Computed values

Formula & Symmetry & System & Functional & Result \\
\hline
monoclinic manganese aluminum oxide (Mn$_7$Al$_2$O$_{10}$) & C2 & - & r²SCAN+U & formation energy per atom -2.30 eV atom⁻¹ \\
rhombohedral rubidium magnesium vanadium oxide (RbMgVO$_4$) & R3 & - & r2SCAN & mean atomic volume 19.0 Å^3/atom \\
tetragonal Fe-Co-Pd compound FeCo$_2$Pd & I-4 & - & r2SCAN & maximum on-site magnetic moment 3.10 Bohr magnetons; saturation magnetic polarisation J$_s$ 1.67 T; magnitude of the spin polarisation P at the Fermi energy 64 %; E(lowest non-FM order) − E(FM) 125.4 meV per magnetic atom \\
rhombohedral manganese thorium iodide (MnThI$_6$) & R3 & double counting: following, kelvin: 600 & PBEsol+DMFT at 600 K & spectral weight on magnetic ions normalised to the total at the poorer edge of the DMFT energy gap, assigned 0 if there is no gap or a broad band sets it 1 % \\